Simulation summary

* Zn2Pt4Sc7Zr in R-3m, two solute atoms far from each other: HSE06 (remark: doubtful: it includes the strain energy of another functional's geometry) interaction energy of the pair (negative for attraction) -0.032 eV
* Ga3In12Si2N13 in P1, pair in the close arrangement: PBEsol interaction energy of the pair (negative for attraction) -2.746 eV
* GaAl5Ni4Pt2 in Imm2, intermediate pair: MS-PBEl (remark: doubtful: it includes the strain energy of another functional's geometry) interaction energy of the pair (negative for attraction) 0.218 eV
* Nb9SeS8 in R3m, far pair: HSE06 (remark: doubtful: it includes the strain energy of another functional's geometry) interaction energy of the pair (negative for attraction) -0.061 eV
* Zn8CS7 in P3m1, intermediate pair: PBEsol (remark: doubtful) interaction energy of the pair (negative for attraction) -0.029 eV
* Ga19Pb2N9P12 in Cm, middle pair: r2SCAN-L (remark: doubtful: it includes the strain energy of another functional's geometry) interaction energy of the pair (negative for attraction) -0.323 eV
* Zn3Cd4SeS6 in C2, intermediate pair: vdW-DF2 (remark: doubtful: it includes the strain energy of another functional's geometry) interaction energy of the pair (negative for attraction) 0.004 eV
* Ta9As2Te16 in P1, intermediate pair: rMS-RPBEl (remark: doubtful: it includes the strain energy of another functional's geometry) interaction energy of the pair (negative for attraction) 0.150 eV
* Ga7AlSiAs7 in P1, far pair: LDA (remark: doubtful: it includes the strain energy of another functional's geometry) interaction energy of the pair (negative for attraction) 0.183 eV
* Ir13Ag2Ta12 in Cm, pair in the close arrangement: r2SCAN (remark: doubtful: the cells may differ in a second way, such as a distortion that only some of them made, so their differences needn't come from the stated change) interaction energy of the pair (negative for attraction) -0.240 eV
* Sr2NiPt5Ga8 in Cm, middle pair: PET-MAD-S 1.6 (machine-learned potential) interaction energy of the pair (negative for attraction) -0.355 eV
* Zn3Hg12Cd6Te19I2 in P1, two solute atoms far from each other: r2SCAN (remark: doubtful: the reference from which the result counts may be unsound) interaction energy of the pair (negative for attraction) 0.049 eV
* MoTi8Si3C3 in P1, pair in the close arrangement: HSE06 (remark: doubtful: it includes the strain energy of another functional's geometry) interaction energy of the pair (negative for attraction) 0.039 eV
* Ga6In6PN9As2 in P3m1, two solute atoms far from each other: r2SCAN interaction energy of the pair (negative for attraction) 0.396 eV
* Mg2Pb4Se5I in P2/m, close pair: HSE06 (remark: doubtful: it includes the strain energy of another functional's geometry) interaction energy of the pair (negative for attraction) -0.413 eV
* PbMg5Ge6O18 in P1, intermediate pair: LDA (remark: doubtful: it includes the strain energy of another functional's geometry) interaction energy of the pair (negative for attraction) -1.036 eV
* Y12Pb2As7Sb7 in R-3, far pair: HSE06 (remark: doubtful: it includes the strain energy of another functional's geometry) interaction energy of the pair (negative for attraction) 0.082 eV
* MoPt7N16 in P1, close pair: CHGNet 0.3.0+D3(BJ) (machine-learned potential) interaction energy of the pair (negative for attraction) 0.016 eV
* Ru5MnLa3Sb6 in Cmm2, pair in the close arrangement: r2SCAN+rVV10 (remark: doubtful: it includes the strain energy of another functional's geometry) interaction energy of the pair (negative for attraction) 0.084 eV
* Pd9Te16N2 in C2/m, close pair: HSE06 (remark: doubtful: it includes the strain energy of another functional's geometry) interaction energy of the pair (negative for attraction) -0.603 eV
* V7Nb7Ta7C12P2 in P1, intermediate pair: r2SCAN (remark: doubtful: the reference from which the result counts may be unsound) interaction energy of the pair (negative for attraction) -0.117 eV
* Al7Ag3Y3Ge in Cm, pair in the close arrangement: r2SCAN+SOC (remark: doubtful: it includes the strain energy of another functional's geometry) interaction energy of the pair (negative for attraction) 0.063 eV
* AlPt13Pd2 in P4/mmm, far pair: MACE-MPA-0 (machine-learned potential) interaction energy of the pair (negative for attraction) -0.043 eV
* InSn3Ge11C3 in P1, two solute atoms far from each other: PET-OMAD-S (machine-learned potential) (remark: doubtful: the cells may differ in a second way, such as a distortion that only some of them made, so their differences needn't come from the stated change) interaction energy of the pair (negative for attraction) -0.874 eV